trigonal actinium sesquioxide (Ac₂O₃) (P3̄m1); a calculation of effective masses (r2SCAN on HSE06's structure, without spin-orbit coupling); average hole effective mass 1.86 m₀; m*_DOS,e 0.34 m₀; electron effective mass in the lightest direction 0.32 m₀; heaviest principal electron mass 0.38 m₀; vertical energy gap from the conduction band edge to the next band up 1.57 eV; m*_DOS,h 7.35 m₀
monoclinic tritellurium dichloride (Te₃Cl₂) (P2₁/c); r2SCAN+rVV10, averaged at 300 K; average hole effective mass 1.31 m₀
tetragonal Ra₂CuScO₄ (P4/mmm); a calculation of effective masses (r2SCAN on HSE06's structure, without spin-orbit coupling); average hole effective mass 3.90 m₀; m*_DOS,e 3.91 m₀; electron effective mass in the lightest direction 1.36 m₀; heaviest principal electron mass 2.46 m₀; vertical energy gap from the conduction band edge to the next band up 1.28 eV; m*_DOS,h 10.62 m₀
monoclinic ReAlSi (Cm); r2SCAN+rVV10, averaged at 300 K; average hole effective mass 0.32 m₀
orthorhombic MgTiN₂ (Pmmn); r2SCAN, averaged at 300 K; average hole effective mass 0.35 m₀
monoclinic CuMg₂IBr₄ (P2₁/m); r2SCAN+rVV10, averaged at 300 K; average hole effective mass 1.04 m₀
NaLi4ReO6 (C2); r2SCAN, averaged at 300 K; average hole effective mass 4.45 m₀
2H-LiTaS₂; r2SCAN, averaged at 300 K; average hole effective mass 0.57 m₀
monoclinic AgHgPS₄ (Pc); r2SCAN, averaged at 300 K; average hole effective mass 1.01 m₀
cubic Hg₄B₆O₁₃ (I4̄3m); r2SCAN, averaged at 300 K; average hole effective mass 13.34 m₀
VOBr2 (Immm); r2SCAN+rVV10, averaged at 300 K; average hole effective mass 1.96 m₀
ottemannite ditin trisulfide; a calculation of effective masses (r2SCAN on HSE06+D3's structure, without spin-orbit coupling); average hole effective mass 0.81 m₀; m*_DOS,e 2.50 m₀; electron effective mass in the lightest direction 0.37 m₀; heaviest principal electron mass 2.47 m₀; vertical energy gap from the conduction band edge to the next band up 0.04 eV; m*_DOS,h 1.36 m₀